| Crystal | Symmetry | Functional | Bulk modulus [GPa] |
|---|---|---|---|
| Hf5Rh2In4 | Pbam | r2SCAN meta-GGA | 126 |
| BaLaF5 | C2/c | r2SCAN+U | 65 |
| CdHfN2 | R-3m | r2SCAN+rVV10 | 200 |
| YNiGe | P63/mmc | r2SCAN meta-GGA | 102 |